DFT (PBEsol) gives Ag2ZnSiSeTe3 in Cm, monoclinic an average distance from the Zn site to its 4 nearest neighbors of 2.632 Å. r2SCAN meta-GGA gives NiAu8 in I4/mmm, tetragonal (uniaxial strain ε = +1% along [100]) a c of 3.989 Å, a mass density of 17.90 g/cm^3, a mean NN distance of 2.818 Å, a shortest Au–neighbor distance in the first coordination shell of 2.795 Å, a longest center-to-vertex distance in the Au coordination polyhedron of 3.014 Å and an average lateral strain of -0.428 %. WC predicts that Ti4Ni2Si3Ge in Amm2, orthorhombic (remark: doubtful: it includes the strain energy of another functional's geometry) has a formation energy of -0.7 eV/atom. HSE06 hybrid DFT predicts that InCdCrBr6 in P312 has a net magnetization of 0.3 μB per atom. r2SCAN meta-GGA gives Ni2Al3 in I4/mmm a formation energy of -0.5 eV/atom. When Ni2Al3 (P-3m1) is measured, the formation enthalpy is -67.5 kcal/mol, or -0.585 eV/atom (298 K). HSE06 hybrid DFT predicts that TlBiSTe in R3m, rhombohedral has a formation energy of -0.4 eV/atom. DFT (PBEsol) predicts that SrCa5Pt3Li3 in Cm, monoclinic (pressure: 1 GPa) has a mean atomic volume of 26 Å³ per atom. GW (G0W0 from r2SCAN) predicts that Cs2InBiBr6 in Fm-3m, cubic (-1% biaxial strain parallel to (001)) has a theoretical minimum vertical band gap of 1.610 eV.